Computed values

| compound | symmetry | case | theory | remark | result |
|---|---|---|---|---|---|
| alpha-quartz GeO2 | P3121 | Ni on Ge's site, with the pure elements as reservoirs | rev-vdW-DF2 with HSE06 band edges | not checked against measurements | ΔHf (EF = E_VBM + Eg/2) 4.85 eV; preferred defect charge q with the electron chemical potential at mid-gap 0.00 e |
| gas-phase dissociation CoCp(py)⁺ → Co(py) + Cp⁺ | - | py: pyridine | ωB97M-V//ωB97X-D3(BJ) | not checked against measurements | 0 K dissociation energy 6.41 eV |
| Ni in the Σ7 (0001) twist grain boundary of HCP Ru | - | one solute atom per 1.33 nm² | RPBE | the same calculation in r2SCAN missed its lab check | energy change on moving the solute from a substitutional site in bulk Ru to the most stable segregation site -0.36 eV |
| amorphous-phase Ga₂O₃ | - | O atom (bonded to 3 Ga; 3.32 Å from the defect) at an O vacancy holding two H (charge 0; as two H on metals; the missing O was bonded to 3 Ga; nearest metals Ga at 1.8 Å, Ga at 1.9 Å, Ga at 2.0 Å, Ga at 2.8 Å and Ga at 3.2 Å) | HSE06 on r2SCAN geometries | such values missed their lab check; a learned potential made the glass | ¹⁷O quadrupole coupling C_Q (eQV_zz/h) 5.61 MHz |
| NH₂-terminated α-cristobalite SiO₂(101) (4.9 NH₂/nm²) | - | band of the N-C stretch of CH3 bonded to N (mixed with the N-C stretch of CH2 bonded to C and N; C-C stretch of CH3 bonded to C; the higher in wavenumber of 2 such; one mode per cell) at the reacting site after the step N-H* + Hf(NEtMe)4 → N-Hf(NEtMe)3* + HNEtMe, 1.6 nm² cell | PBEsol | one of several forms of this termination; the product may have lower forms | mean bond length ⟨r⟩ of the stretching bonds 1.453 Å |
| Si3N4 | - | recoiling Si atom, β-Si3N4 structure, bonded to 4 N, 182-atom cell at 0 K, kicked about 3° off [0001], 31° from pointing at a bonded neighbour, on a line that passes 0.1 Å from the Si atom 2.9 Å ahead, one trajectory after a recoil of 106 eV | r2SCAN | not checked against measurements | stored energy of the relaxed damage 19.10 eV |
| Ge(110), with one H on each top Ge atom | - | etch step (*Ge)(*GeH)2Ge• + Cl2(g) → (*Ge)(*GeH)2GeCl + Cl(g) (the dangling bond taking Cl from Cl2), 1.36 nm² cell | HSE06-D3(BJ)//r2SCAN+rVV10 | its k-points omit Γ, so the gap may be too wide | calculated energy gap Eg of the thin slab with its surface states prior to the reaction 1.14 eV; slab HOMO energy vs. vacuum before the reaction step -5.04 eV; E_LUMO (slab, before reaction, vs. vacuum) -3.90 eV |
| an O vacancy with added F near the interface of amorphous Al2O3 on SnO(001) | - | 1.1 Å into the amorphous Al2O3 from interface 1 | HSE06+D3(BJ) | one site in one model; includes a wider rearrangement of the stack; not checked against measurements | energy required to remove the F atom to a free neutral atom at fixed defect charge 0 4.98 eV |
| amorphous ternary oxide containing indium and zinc in a mole ratio of 5 to 1 | - | O atom (bonded to 2 In and 2 Zn at 2.00 to 2.50 Å), defect-free, quenched sample 7 | LAK on r2SCAN geometries | such values missed their lab check; a learned potential made the glass | ¹⁷O quadrupole coupling C_Q (eQV_zz/h) 2.52 MHz |
| SiCl₂SiCl₃ on Si-terminated IrSi(011) (cell axes b < a < c) pre-covered with 10.2 P/nm² | - | 1.57 nm² cell | RPBE//rev-vdW-DF2 | the same calculation in rev-vdW-DF2 missed its lab check on clean surfaces; the surface itself rearranges; an adsorbed state may be short-lived | E_f [HCl(g)/SiH₄(g)/H₂(g) reference] -3.10 eV; coverage-induced change in adsorption energy from the clean surface (positive if weaker) 0.61 eV |
| Mo | Im3̄m | (100) cleavage through a layer of substitutional Y on Mo sites, 2.52 Y per nm² or 1 per 4 primitive cells of the plane, neutral cell, cut between atomic planes 1.58 Å apart | PBEsol on rescaled r2SCAN geometries | not checked against measurements; may be of another magnetic state | energy per unit cross-sectional area to cleave into two relaxed surfaces 5.70 J/m2 |
| Au | Fm3̄m | Au-site In impurity at the 60° dislocation (b = 1/2⟨110⟩), Burgers vector 1/2⟨110⟩, line along ⟨110⟩, glide plane (111), one defect per 8.7 Å of line | RPBE on PBEsol geometries | the same calculation in r2SCAN missed its lab check in other metals | defect–dislocation interaction energy, with attraction counted as positive 0.11 eV |
| Rh(cyclo[CCHCHCHCH])(cod) adsorbed on Rh(100) | - | cod: 1,5-cyclooctadiene | rev-vdW-DF2 | an adsorbate's ring lies on the surface, and has nearly left its metal | q_ads (Bader) -0.12 e; ΔΦ (after minus before adsorption) at one adsorbate per 1.82 nm² -1.07 eV; maximum harmonic vibrational wavenumber of the adsorbate 3112 cm^-1 |
| OH⁻ attack on Si(SiH₃)₃–Cl (molecular model of silicon after a halogen etch) in water with rupture of the Si–Cl bond | - | 4 further explicit waters, etchant at 1 mol/L, associative path | ωB97M-V/SMD//B3LYP-D4 | this method missed its lab check; in ωB97M-V/SMD it lies below a neighboring minimum, so is no barrier from that side | free energy at 25 °C of the transition state TS2 for Si–Cl cleavage with 2-fold H transfer relative to the reactants at infinite separation 10.3 kJ mol⁻¹ |
| amorphous ternary oxide containing indium and gallium in a mole ratio of 3 to 1 | - | O atom (bonded to 3 In at 2.06 to 2.19 Å), defect-free, quenched sample 6 | LAK on r2SCAN geometries | such values missed their lab check; a learned potential made the glass | ¹⁷O quadrupole coupling C_Q (eQV_zz/h) 4.89 MHz |
| N on C's site near the interface of SiO2 on the polar faces of 4H-SiC | - | 3.9 Å into the 4H-SiC from interface 1, the Si face, (0001), of 4H-SiC against SiO2, at a site bonded to 4 Si | r2SCAN | one site in one model; a charge may be bound only by the small cell; the same calculation in HSE06 missed its lab check | effective correlation energy U for defect charge q = 0 -0.16 eV |